Calculated properties

Compound  Case  Functional  Remark  Result
O vacancy in the vicinity of the a-SiO2/a-La2O3 interface  site with 2 La and 1 Si neighbors in amorphous La2O3, 0.5 Å away from interface 1  r2SCAN  one site in one model; the glass itself may hold the carrier; a nearby site is lower; a lower state of another sort isn't counted; not converged with the cell's size; a lower structure may be missing; the same calculation in HSE06 missed its lab check  +2/+1 trap level above the valence band edge of amorphous La2O3 0.39 eV
O vacancy in the vicinity of the a-HfO2/a-La2O3 interface  site with 2 Hf and 2 La neighbors in amorphous HfO2, 0.5 Å away from interface 1  HISS  one site in one model; the glass itself may hold the carrier; the same calculation in HSE06 missed its lab check  0/-1 trap level above the valence band edge of amorphous La2O3 4.89 eV; -1/-2 trap level above the valence band edge of amorphous La2O3 5.00 eV